Compound	Space group	Theory	Result
Al5Ru3	Amm2	MACE-MPA-0 (machine-learned potential)	shear modulus (Hill average) 71.31 GPa; Young's modulus (Hill average) 185.2 GPa; Poisson's ratio (Hill average) 0.298; longitudinal speed of sound in a polycrystal 6.269 km/s; transverse speed of sound in a polycrystal 3.361 km/s; elastic Debye temperature 459.2 K
Ca3Cd2	Immm	PET-OMAD-S (machine-learned potential)	shear modulus (Hill average) 8.46 GPa; Young's modulus (Hill average) 23.11 GPa; Poisson's ratio (Hill average) 0.366; longitudinal speed of sound in a polycrystal 3.260 km/s; transverse speed of sound in a polycrystal 1.498 km/s; elastic Debye temperature 161.0 K
As2B2GaSb	I-4m2	LDA	shear modulus (Hill average) 75.40 GPa; Young's modulus (Hill average) 182.6 GPa; elastic constant C11 215.7 GPa; elastic constant C12 28.34 GPa; elastic constant C13 66.33 GPa; elastic constant C33 195.2 GPa
N5Ta2W3	P-6m2	PET-OMat-S (machine-learned potential)	shear modulus (Hill average) 157.2 GPa; Young's modulus (Hill average) 408.5 GPa; elastic constant C11 588.0 GPa; elastic constant C12 189.5 GPa; elastic constant C13 228.6 GPa; elastic constant C33 581.8 GPa
Al2Cr7	P-3m1	PET-OMat-S (machine-learned potential)	shear modulus (Hill average) 83.48 GPa; Young's modulus (Hill average) 196.2 GPa; elastic constant C11 220.1 GPa; elastic constant C12 54.95 GPa; elastic constant C13 31.00 GPa; elastic constant C33 231.8 GPa
ordered In0.75Ga0.25Sb	P-43m	PBEsol	shear modulus (Hill average) 22.17 GPa; Young's modulus (Hill average) 57.06 GPa; elastic constant C11 64.76 GPa; elastic constant C12 34.54 GPa; elastic constant C44 28.67 GPa; Poisson's ratio (Hill average) 0.287
ordered NaGa0.5Al0.5O2	I-4	LDA	shear modulus (Hill average) 34.60 GPa; Young's modulus (Hill average) 90.98 GPa; elastic constant C11 170.0 GPa; elastic constant C12 56.56 GPa; elastic constant C13 74.87 GPa
ordered Sc3ZnAl0.5In1.5	I4mm	PET-MAD-S 1.6 (machine-learned potential)	shear modulus (Hill average) 30.54 GPa; Young's modulus (Hill average) 79.75 GPa; highest zone-centre vibration of the computed cell 263.3 cm⁻¹; energy of mixing from Sc3ZnAl2 and Sc3ZnIn2 in the P4/mmm structure 5.362 meV/atom; Poisson's ratio (Hill average) 0.306; longitudinal speed of sound in a polycrystal 4.587 km/s
CsF6PtRb	P312	PBEsol	shear modulus (Hill average) 3.41 GPa; Young's modulus (Hill average) 9.42 GPa; elastic constant C11 28.03 GPa; elastic constant C12 22.27 GPa; elastic constant C13 6.70 GPa
Br6RuZr	P31m	rVV10	shear modulus (Hill average) 9.75 GPa; Young's modulus (Hill average) 24.81 GPa; elastic constant C11 27.98 GPa; elastic constant C12 8.30 GPa; elastic constant C13 9.47 GPa
C3NbVW	Amm2	PET-MAD-S 1.6 (machine-learned potential)	shear modulus (Hill average) 175.2 GPa; Young's modulus (Hill average) 431.2 GPa; Poisson's ratio (Hill average) 0.231; longitudinal speed of sound in a polycrystal 7.222 km/s; transverse speed of sound in a polycrystal 4.271 km/s; elastic Debye temperature 643.6 K
C5HfSi2Ta2	P3m1	PET-MAD-S 1.6 (machine-learned potential)	shear modulus (Hill average) 88.98 GPa; Young's modulus (Hill average) 232.3 GPa; elastic constant C11 346.7 GPa; elastic constant C12 109.6 GPa; elastic constant C13 121.6 GPa; elastic constant C33 399.1 GPa
CaINSr	P-3m1	PBEsol	shear modulus (Hill average) 31.13 GPa; Young's modulus (Hill average) 77.61 GPa; elastic constant C11 100.0 GPa; elastic constant C12 34.48 GPa; elastic constant C13 24.82 GPa
AlMo4W3	Pmmm	MACE-MPA-0 (machine-learned potential)	shear modulus (Hill average) 106.7 GPa; Young's modulus (Hill average) 284.6 GPa; Poisson's ratio (Hill average) 0.334; longitudinal speed of sound in a polycrystal 5.803 km/s; transverse speed of sound in a polycrystal 2.898 km/s; elastic Debye temperature 386.4 K
PdSi2Zr2	Immm	PET-OMat-S (machine-learned potential)	shear modulus (Hill average) 86.11 GPa; Young's modulus (Hill average) 214.5 GPa; Poisson's ratio (Hill average) 0.246; longitudinal speed of sound in a polycrystal 6.184 km/s; transverse speed of sound in a polycrystal 3.591 km/s; elastic Debye temperature 459.9 K
PtSiTi	P-62m	LDA	shear modulus (Hill average) 103.6 GPa; Young's modulus (Hill average) 267.9 GPa; energy relative to the Pnma structure 46.66 meV/atom; Poisson's ratio (Hill average) 0.292; longitudinal speed of sound in a polycrystal 5.807 km/s; transverse speed of sound in a polycrystal 3.146 km/s
α-CdP2	-	r2SCAN	shear modulus (Hill average) 30.44 GPa; Young's modulus (Hill average) 78.63 GPa; Poisson's ratio (Hill average) 0.291; longitudinal speed of sound in a polycrystal 5.002 km/s; transverse speed of sound in a polycrystal 2.714 km/s
Cl2F2InK	P4/mmm	PET-MAD-S 1.6 (machine-learned potential)	shear modulus (Hill average) 15.37 GPa; Young's modulus (Hill average) 41.52 GPa; elastic constant C11 128.3 GPa; elastic constant C12 10.83 GPa; elastic constant C13 15.94 GPa; elastic constant C33 81.75 GPa
PbS5Sn4	R-3m	PBEsol	shear modulus (Hill average) 33.47 GPa; Young's modulus (Hill average) 84.90 GPa; elastic constant C11 103.6 GPa; elastic constant C12 31.31 GPa; elastic constant C13 48.10 GPa; elastic constant C33 87.52 GPa
BiSb3Sc4	Cmmm	MACE-MPA-0 (machine-learned potential)	shear modulus (Hill average) 38.52 GPa; Young's modulus (Hill average) 96.37 GPa; Poisson's ratio (Hill average) 0.251; longitudinal speed of sound in a polycrystal 4.385 km/s; transverse speed of sound in a polycrystal 2.529 km/s; elastic Debye temperature 282.2 K
CaCdCu4O6	Pmm2	SevenNet-l3i5 (machine-learned potential)	shear modulus (Hill average) 26.24 GPa; Young's modulus (Hill average) 69.40 GPa; Poisson's ratio (Hill average) 0.322; longitudinal speed of sound in a polycrystal 4.261 km/s; transverse speed of sound in a polycrystal 2.182 km/s; elastic Debye temperature 312.6 K
BrPb4SbSe2	I4/mmm	PET-OMAD-S (machine-learned potential)	shear modulus (Hill average) 15.20 GPa; Young's modulus (Hill average) 40.64 GPa; elastic constant C11 97.78 GPa; elastic constant C12 16.37 GPa; elastic constant C13 9.84 GPa; elastic constant C33 106.0 GPa
CoIrRh2	I-4m2	SevenNet-l3i5 (machine-learned potential)	shear modulus (Hill average) 91.18 GPa; Young's modulus (Hill average) 243.7 GPa; elastic constant C11 313.8 GPa; elastic constant C12 233.8 GPa; elastic constant C13 206.5 GPa; elastic constant C33 316.5 GPa
ordered BaSe0.5S0.25Te0.25	Pmmm	MACE-MPA-0 (machine-learned potential)	shear modulus (Hill average) 22.54 GPa; Young's modulus (Hill average) 56.49 GPa; highest zone-centre vibration of the computed cell 175.5 cm⁻¹; energy of mixing from Ba4Se3Te and Ba4S3Te in the Pmmm structure -6.681 meV/atom; Poisson's ratio (Hill average) 0.253; longitudinal speed of sound in a polycrystal 3.795 km/s
GaIn2Zr	I4/mmm	PET-MAD-S 1.6 (machine-learned potential)	shear modulus (Hill average) 51.61 GPa; Young's modulus (Hill average) 127.9 GPa; elastic constant C11 145.6 GPa; elastic constant C12 76.90 GPa; elastic constant C13 41.80 GPa; elastic constant C33 131.8 GPa
Cl6GaMgTl	P312	vdW-DF2	shear modulus (Hill average) 8.73 GPa; Young's modulus (Hill average) 23.13 GPa; elastic constant C11 46.17 GPa; elastic constant C12 21.82 GPa; elastic constant C13 16.21 GPa
Br3K2Na	Immm	PET-OMat-S (machine-learned potential)	shear modulus (Hill average) 8.03 GPa; Young's modulus (Hill average) 20.32 GPa; highest zone-centre vibration of the computed cell 129.8 cm⁻¹; Poisson's ratio (Hill average) 0.266; longitudinal speed of sound in a polycrystal 3.027 km/s; transverse speed of sound in a polycrystal 1.709 km/s
CaPb2F6	Immm	SevenNet-0 (machine-learned potential)	shear modulus (Hill average) 23.65 GPa; Young's modulus (Hill average) 63.23 GPa; Poisson's ratio (Hill average) 0.337; longitudinal speed of sound in a polycrystal 3.887 km/s; transverse speed of sound in a polycrystal 1.930 km/s; elastic Debye temperature 253.2 K
HfSn3S5Se3	R3m	MACE-MPA-0 (machine-learned potential)	shear modulus (Hill average) 20.79 GPa; Young's modulus (Hill average) 51.64 GPa; elastic constant C11 66.92 GPa; elastic constant C12 21.16 GPa; elastic constant C13 14.48 GPa; elastic constant C33 66.54 GPa
PtZn3	P-6m2	MACE-MPA-0 (machine-learned potential)	shear modulus (Hill average) 35.11 GPa; Young's modulus (Hill average) 93.46 GPa; elastic constant C11 129.1 GPa; elastic constant C12 61.63 GPa; elastic constant C13 73.22 GPa; elastic constant C33 164.2 GPa
ordered KCaI2.5Br0.5	Amm2	PET-OMat-S+D3(BJ) (machine-learned potential)	shear modulus (Hill average) 8.49 GPa; Young's modulus (Hill average) 22.06 GPa; highest zone-centre vibration of the computed cell 200.3 cm⁻¹; energy of mixing from KCaBr3 and KCaI3 in the Cmcm structure -2.502 meV/atom; Poisson's ratio (Hill average) 0.299; longitudinal speed of sound in a polycrystal 2.776 km/s
ordered YHf0.75Zr0.25P	C2/m	PET-OMat-S (machine-learned potential)	shear modulus (Hill average) 58.28 GPa; Young's modulus (Hill average) 146.9 GPa; Poisson's ratio (Hill average) 0.261; longitudinal speed of sound in a polycrystal 4.932 km/s; transverse speed of sound in a polycrystal 2.806 km/s; elastic Debye temperature 338.3 K